At the HSE level, β-NaFeO2-type lithium indium diselenide shows a computed minimum direct energy gap of 2.66 eV and a computed fundamental gap including spin–orbit effects of 2.52 eV. In the lab, it shows a band gap of 2.86 eV (orthorhombic, direct) and a band gap of 2.86 eV. At the HSE level, PbTi₂O₆ in C2/m, #12 shows a computed minimum direct energy gap of 2.54 eV and a computed fundamental gap including spin–orbit effects of 2.24 eV.